DFT results

Task: estimate the r2SCAN meta-GGA result for the (110) surface of zirconium titanium oxide ZrTi₅O₁₂ in Cm, no. 8 (on: cation).
Answer: energy of adsorption of H₂O at a metal or metalloid ion site -1.32 eV, energy of adsorption of NH₃ at a metal or metalloid ion site -1.44 eV and cation-site adsorption energy of H₂O relative to that of NH₃ 0.12 eV

Task: estimate the the RPA on a vacancy (on r2SCAN's orbitals, as a correction to PBEsol) result for a neutral Al vacancy in AlCCr₂ MAX phase.
Answer: RPA-corrected aluminum vacancy formation energy 1.99 eV

Q: What does r2SCAN meta-GGA give for the (110) surface of LiCuSi2B12 in C2/m?
A: The E_vac − E_F is 4.59 eV.

Q: What does r2SCAN meta-GGA give for BaScHf2N4 in R-3m?
A: The shear modulus μ is 132 GPa and the Young's modulus of elasticity is 318 GPa.

Task: estimate the r2SCANh result for Li6InN3 in P-1.
Answer: net spin moment 0.00 μB/atom

Task: estimate the r2SCAN meta-GGA result for the zirconium aluminum carbide Zr₃Al₄C₆ in R3̄m, no. 166.
Answer: calculated VBM–CBM gap 0.00 eV

Task: estimate the HSE06 hybrid DFT result for PbTi8Ge15O48 in P1.
Answer: net spin moment 0.00 μB/atom

Task: estimate the r2SCAN meta-GGA result for BCNb₂ in Cmcm, no. 63.
Answer: ρ 7.52 g/cm^3, E_coh per atom 7.40 eV atom⁻¹ and DOS at the Fermi level 0.336 per eV per atom

Q: What does r2SCAN meta-GGA give for intermetallic Ba₂IrAu₂ in Cmcm, no. 63?
A: The volume per atom is 28.9 Å3/atom.

Task: estimate the r2SCAN meta-GGA result for the (101) surface of magnesium rhodium beryllium boride Mg₂RhBeB₅ in Pbam, no. 55.
Answer: E_vac − E_F 4.36 eV

Task: estimate the r2SCAN+U result for a neutral O vacancy in As₂MnO₆Si in P1̄, no. 2.
Answer: net moment change per monovacancy (ΔM_vac) 0.00 μB

In experiments on GeS2 (amorphous), the optical gap is 3.07 eV.
Task: estimate the HSE06 hybrid DFT result for GeS₂ in P3̄m1, no. 164.
Answer: calculated VBM–CBM gap 1.49 eV

Task: estimate the r2SCAN meta-GGA result for the (101) surface of AlCuNi₂Pt₉Zn₃ in P4/mmm, no. 123.
Answer: ΔE_ads of undissociated H₂O at the r²SCAN level -0.70 eV

Task: estimate the r2SCAN meta-GGA result for OSb₂Sr₄ in I4mm, no. 107.
Answer: ρ 4.71 g/cm^3, decomposition energy (negative if stable) -72 meV atom⁻¹ and E_coh per atom 3.97 eV atom⁻¹

Measurements on CdAl2S4 (Fd-3m) find a density of 3.65 g/cm³ (spinel, phase made at high pressure).
Task: estimate the r2SCAN+rVV10 result for spinel CdAl2S4 in Fd-3m.
Answer: ρ 3.62 g/cm^3, decomposition energy (negative if stable) -26 meV atom⁻¹ and E_coh per atom 4.16 eV atom⁻¹

Q: What does r2SCAN+rVV10 give for intermetallic SrTi₄Zn in P3̄m1, no. 164 (spin-unpolarized)?
A: The volume per atom is 23.2 Å3/atom.

Task: estimate the r2SCAN+U result for 2H-BaNiO₃.
Answer: compression modulus 99 GPa

Q: What does r2SCAN meta-GGA give for Ce₂ThCmO₈ in P4/mmm, no. 123?
A: The shear modulus μ is 77 GPa and the Young's modulus of elasticity is 202 GPa.

Q: What does the study of a defect (r2SCAN+rVV10, along one configuration coordinate) give for a Be-on-Al substitution in Al₂MgS₂Te₂ in P3̄m1, no. 164?
A: The Huang–Rhys parameter S of the defect center is 6.7 and the RT width of the acceptor PL band is 0.33 eV.

Q: What does r2SCAN meta-GGA give for Na3CuNb2Sb2O12 in P-1?
A: The compression modulus is 81 GPa.

Task: estimate the r2SCAN meta-GGA result for the silver zinc tin sulfide Ag₂ZnSnS₄ in I4̄, no. 82.
Answer: net spin moment 0.00 μB/atom

Task: estimate the r2SCAN meta-GGA result for the barium hafnium oxide Ba₃HfO₅ in P4/mmm, no. 123.
Answer: compression modulus 106 GPa

Q: What does r2SCAN meta-GGA give for the (001) surface of GeSiTe₂Zr₂ in P4̄m2, no. 115?
A: The E_vac − E_F is 4.81 eV.

Task: estimate the r2SCAN meta-GGA result for the manganese tin carbide Mn₆Sn₂C in Fm3̄m, no. 225.
Answer: heat of formation -0.08 eV atom⁻¹

Q: What does r2SCAN+rVV10 give for the mercury cadmium sulfide HgCd₄S₅ in R3m, no. 160?
A: The shear modulus μ is 15 GPa and the Young's modulus of elasticity is 43 GPa.

In the lab, Pb3O4 (minium, P42/mbc) shows a density of 9100 kg/m³, or 9.1 g/cm³. In the lab, Pb3O4 (tetragonal, P42/mbc) shows a cohesive energy of 3.3927 eV per atom (0 K).
Q: What does r2SCAN meta-GGA give for the lead oxide Pb₃O₄ in P4̄2₁c, no. 114?
A: The ρ is 8.57 g/cm^3, the decomposition energy (negative if stable) is 28 meV atom⁻¹ and the E_coh per atom is 3.97 eV atom⁻¹.

Task: estimate the DFT (PBEsol) result for the (112) surface of potassium lanthanum tantalum oxide KLaTa₂O₇ in P4₁22, no. 91.
Answer: γ_surf 1.14 J/m2

Experimentally, BiOCl (P4/nmm) has a formation enthalpy of -369 kJ/mol (tetragonal).
Task: estimate the r2SCAN+D4 result for tetragonal BiOCl in P4/nmm.
Answer: heat of formation -1.48 eV atom⁻¹

Task: estimate the HSE06 with spin-orbit coupling where it matters, averaged at 300 K, over all directions result for RbErS2 in R-3m (carriers: holes) (remark: without spin-orbit coupling).
Answer: HSE06 mean hole effective mass m_h* 0.85 m₀

Q: What does r2SCAN meta-GGA give for the zirconium tantalum nitride Zr₃Ta₂N₄ in P6₃/mmc, no. 194?
A: The calculated VBM–CBM gap is 0.00 eV.

Q: What does r2SCAN meta-GGA give for YAg3Si2O7 in P63/m?
A: The compression modulus is 106 GPa.

Q: What does r2SCAN meta-GGA give for Ag2W2O7 in Fd-3m?
A: The net spin moment is 0.00 μB/atom.